pristine (10-10)-oriented slab of wurtzite-phase ZnO, F atom (bonded to Mo; F-Mo 1.83 Å; one of 2 alike) of intact adsorbed MoF6, coverage 0.75 per nm²
functional: r2SCAN on r2SCAN+rVV10 geometries
remark: at best metastable, as a reacted form is lower; a bond of the surface opens; less sure, as electrons probably drifted into a level that the hole pulls down
net Bader charge of the core-ionized fluorine atom, core-hole charge included: 0.05 e
core-hole-induced increase in the adsorbate's Bader electron count (overestimates CT): 0.43

α-cristobalite SiO2(101) with 4.9 single silanols per nm², F atom (in F4W; bonded to W; accepting an H bond from O; one of 2 alike) of the adsorbed product of the step O-H* + O-WF5* → (O)2WF4* + HF (earlier: WF6 binds at O-H and loses F as HF), coverage 0.61 per nm²
functional: r2SCAN on r2SCAN+rVV10 geometries
remark: the product may have lower forms; less sure, as electrons probably drifted into a level that the hole pulls down
net Bader charge of the core-ionized fluorine atom, core-hole charge included: 0.04 e
core-hole-induced increase in the adsorbate's Bader electron count (overestimates CT): 0.27

bare monoclinic ZrO2(-111), F atom (bonded to W; F-W 1.83 Å; one of 2 alike) of intact adsorbed WF6, coverage 0.75 per nm²
functional: r2SCAN on r2SCAN+rVV10 geometries
remark: at best metastable, as a reacted form is lower; less sure, as electrons probably drifted into a level that the hole pulls down
net Bader charge of the core-ionized fluorine atom, core-hole charge included: 0.06 e
core-hole-induced increase in the adsorbate's Bader electron count (overestimates CT): 0.28

bare (001) surface of monoclinic HfO<sub>2</sub>, F atom (in ClF; bonded to Cl) of reacted ClF3 (split into ClF (on O) and 2 × F (on Hf)), coverage 0.95 per nm²
functional: r2SCAN on r2SCAN+rVV10 geometries
remark: the surface is metastable, as it has a lower form; other products may be lower; less sure, as electrons probably drifted into a level that the hole pulls down
net Bader charge of the core-ionized fluorine atom, core-hole charge included: 0.09 e
core-hole-induced increase in the adsorbate's Bader electron count (overestimates CT): 0.55